Computed values

| Formula | Case | Method | Remark | Result |
|---|---|---|---|---|
| Rh substituting for one Ir atom in the outermost plane of stepped Ir(211) | - | rev-vdW-DF2 | - | height of Rh above the clean surface's top atoms 0.03 Å; displacement of Rh from the lattice site 0.03 Å; distance from Rh to the nearest Ir 2.64 Å; Bader charge of Rh 0.05 e; largest displacement of a host atom 0.03 Å |
| amorphous Ga-Zn mixed oxide with a molar Ga-to-Zn ratio of 2:1 | Ga atom (bonded to 4 O; 3.90 Å from the defect) at an O vacancy holding one H (charge -1; as H on metal; the missing O was bonded to 3 Ga; nearest metals Ga at 1.5 Å, Ga at 1.7 Å, Ga at 2.1 Å, Zn at 3.6 Å and Ga at 3.6 Å) | r²SCAN | not checked against measurements; a learned potential made the glass; metals trap two of the electrons; without the cell's charged background, about 0.2 eV higher per unit of positive charge; with the core hole its sign may differ | initial-state Ga 1s binding-energy shift (relative to its element's mean in the defect-free film) -0.53 eV; initial-state Ga 1s binding-energy shift (relative to the same atom without the defect) -0.02 eV |
| amorphous SiO2 of low density | reaction Si-O + H2 → Si-H + H-O of one molecule with one Si-O bond, at one 1.62 Å bond picked for a low transition state, with the attacked Si bonded to 4 O, and the leaving O to 2 Si at an angle of 129° to the bond | rev-vdW-DF2 on r2SCAN+rVV10 geometries | not checked against measurements; the glass is a bond-switching model | energy of the molecule beside the bond before it reacts (relative to the free gas and the empty glass) -0.11 eV |
| Al_1 on monolayer WSe2 | - | GGA-PBEsol | the same calculation in r2SCAN+rVV10 missed its lab check on metal adatoms; the program warned about an electronic state | adsorption energy from the free atom (negative if bound) -1.244 eV |